Sc<sub>5</sub>S<sub>6</sub> in C2/m, No. 12
functional: r2SCAN
ΔH<sub>f</sub>: -2.22 eV/atom

AgNbCl<sub>6</sub> in C2, No. 5, orbitals: Ag Cl Nb
functional: r2SCAN+rVV10
computed ΔE (lowest direct gap − fundamental gap, free-standing 1L): 0.03 eV
monolayer ionization potential: 7.18 eV
vacuum level difference across the freestanding monolayer: 0.00 eV
computed band gap increase from bulk to freestanding monolayer: 0.25 eV
isolated-layer net areal moment density m/A: 0 μB per nm²

CuBe4As3 in Ibca
functional: HSE06
computed minimum direct band gap: 1.47 eV

RbTaP2O8 in R-3, temperature: 300
functional: Boltzmann equation in PET-MAD, on a structure that the potential relaxed and DFT didn't
isotropic average of the lattice thermal conductivity κ<sub>l</sub> at 300 K from MLP-based BTE calculations: 1.41 W m⁻¹ K⁻¹
κ<sub>ph</sub> at 300 K along the most thermally conductive direction, from the BTE using a machine learning potential (MLP): 1.80 W m⁻¹ K⁻¹
smallest principal value of the MLIP-based BTE lattice thermal conductivity tensor at 300 K: 0.63 W m⁻¹ K⁻¹
ratio of maximum to minimum directional lattice thermal conductivity at 300 K from the Boltzmann transport equation with a machine learning interatomic potential: 2.84
directionally averaged lattice thermal conductivity κ<sub>L</sub> of the isotopically pure crystal at 300 K from the phonon BTE with an ML potential: 1.42 W m⁻¹ K⁻¹
average phonon broadening relative to mode frequency at 300 K from the BTE with a machine-learning force field: 4.3 %